DFT results

r2SCAN gives O6PaPb2Rb3 (No. 164) a n(Pa 6d) per atom summed over filled states of 1.8, a DOS-weighted average of E − E_VBM over occupied Pa 6d states of -2.55 eV, a n(Pa 5f) per atom summed over filled states of 1.5, a DOS-weighted average of E − E_VBM over occupied Pa 5f states of -1.58 eV, a n(O 2p) per atom summed over filled states of 4.9 and a DOS-weighted average of E − E_VBM over occupied O 2p states of -1.63 eV. HSE06 gives H2I4Mn (No. 2) a magnitude of the largest Mn magnetic moment within atomic spheres of 4.61 μB. r2SCAN predicts that Ag2IrZn5 (No. 139) has a bare Drude plasma energy of 6.25 eV, a minimum principal-axis bare plasma energy ħω_p,min of 4.69 eV, a lowest bulk plasmon energy of 12.83 eV, a plasmonic quality factor −ε_1/ε_2 at 633 nm of 0.57, an absorptance averaged over the solar spectrum in the opaque limit of 32 % and a fraction of daylight transmitted by a 10-nm-thick film of 32 %. r2SCAN gives Cu2Ga7Sc3 (No. 166) a plasma energy of 3.96 eV, a root-mean-square Fermi velocity of 5.84 ×10⁵ m/s, a ρ·λ of 19.0 ×10⁻¹⁶ Ω m², a minimum plasma energy ħω_p of 3.71 eV, a plasma frequency along the direction where it is highest of 4.08 eV and a ρλ along the most favorable axis of 17.9 ×10⁻¹⁶ Ω m². HSE06 gives IrPSe (No. 31) a computed direct gap E_g^dir of 2.18 eV, a computed band gap in the presence of spin-orbit coupling of 1.45 eV and a computed minimum direct band gap with spin-orbit coupling of 2.03 eV. r2SCAN predicts that Y(HF)(BF4)2F (P21/m) has a n(F 2p) per atom summed over filled states of 5.5 and a DOS-weighted average of E − E_VBM over occupied F 2p states of -2.14 eV. r2SCAN gives Al16La2Pd9 (No. 71) a n(Al 3p) per atom summed over filled states of 2.1 and a centre of gravity of the occupied Al 3p states with respect to the Fermi energy of -3.65 eV. r2SCAN predicts that Au3Sc4Zn (No. 166) has an average Bader charge of Sc of 1.61 e, an average Bader charge of Au of -1.87 e and an average Bader charge of Zn of -0.84 e. r2SCAN predicts that Mg4GeSi (P4/mmm) has a band-gap shift per unit pressure of -18.6 meV/GPa, a computed V(dE_g/dV) of 1.06 eV, a computed logarithmic volume derivative of the minimum direct bandgap of 0.92 eV and a bulk modulus under hydrostatic loading of 57.0 GPa. r2SCAN+rVV10 gives LaNa2ScTe4 (No. 10) a computed band gap E_g of 1.30 eV. r2SCAN gives FeGeOTe (No. 19) a nearest-neighbour bond length d(Ge–O) of 1.85 Å, a nearest-neighbour bond length d(Fe–O) of 1.89 Å and a nearest-neighbour bond length d(Fe–Te) of 2.78 Å. r2SCAN gives K4O8P2Pd (No. 12) a ΔE_f of -2.19 eV/atom.